At the linear response in r2SCAN level, Ti4SiC2 (Cmcm) shows an electron-phonon coupling λ in r2SCAN of 0.31.

According to linear response in r2SCAN, Y$_3$C$_2$ (#164) has an electron-phonon coupling λ in r2SCAN of 0.17.

At the linear response in r2SCAN level, Pd$_3$B (#62) shows an electron-phonon coupling λ in r2SCAN of 0.28.

According to linear response in r2SCAN, Nb$_3$Te$_2$ (#139) has an electron-phonon coupling λ in r2SCAN of 0.51.

At the linear response in r2SCAN level, V2GeC (P63/mmc) shows an electron-phonon coupling λ in r2SCAN of 0.49.